Computed values

| Crystal | Symmetry | System | Theory | Remark | Result |
|---|---|---|---|---|---|
| calcium cobalt arsenide (CaCo2As2) | I4/mmm, tetragonal | Cu substitutional on Co (Cu_Co), doped with 25% copper | DFT-PBEsol | - | D(E) averaged from about 0.4 eV below to about 0.4 eV above E_F 0.620 states/eV per atom; electron spin polarization in an energy window around E_F -10.05 %; total spin moment m_s of the cell 2.103 μB; max. atomic spin moment m_s 0.747 μB |
| intermetallic MnCoNi2 | Pmmm, orthorhombic | - | MEAM (force field) | - | bulk modulus B 182 GPa |
| Sb2S3 (diantimony trisulfide) | Pnma, orthorhombic | freestanding sheet, 1-layer | PET-OMAD-S+D3(BJ) (machine-learned potential) | - | cleavage energy 0.82 J/m² |
| silver lead oxide (Ag5Pb2O6) | P-31m, trigonal | neutral Pb vacancy (V_Pb), 26 atoms per supercell | DFT-PBEsol | doubtful | D(E) averaged from about 0.4 eV below to about 0.4 eV above E_F 0.432 states/eV per atom |
| WHfS2Te2 | P-6m2, hexagonal | P substitutional on Te (P_Te), 1 of 8 replaced | DFT-PBE | - | D(E) averaged from about 0.4 eV below to about 0.4 eV above E_F 0.406 states/eV per atom |
| Zn6S4SeTe | P3m1 | neutral Zn vacancy (site 3 of 6), 36-atom cell | r2SCAN+D3(BJ) | doubtful | computed widest band gap in the vicinity of the Fermi level 1.354 eV |
| In2TeS | Pmn21, orthorhombic | - | DFT-PBEsol | doubtful: it includes the strain energy of another functional's geometry | E_f -0.34 eV per atom |
| yttrium ruthenium silicide (YRu2Si2) | I4/mmm, tetragonal | (100) face, t_film = 4.1 Å | DFT-PBEsol | - | mean nearest-neighbor separation 2.461 Å; slab thickness d between the centres of the outermost atoms 2.211 Å; smallest interatomic separation 2.343 Å |